Fe1 Pd4 Pt4 [I4/mmm], (110) facet, 17.4 Å film by PBEsol → density of states within about 0.2 eV of the Fermi level 1.095 states/eV per atom, spin polarisation near the Fermi level -5.91 %, largest spin moment on one atom 3.288 μB
C1 Sc1 Sn1 Zr1 [P63mc] by PBEsol (remark: without LO-TO splitting) → highest zone-center phonon frequency 531 cm-1
Hf3 N1 Zn3 [Fd-3m] by HISS → density of states within about 0.4 eV of the Fermi level 0.458 states/eV per atom
Cl2 K1 Tl1 [Fm-3m] by HSE06 → volume 28.6 Å³/atom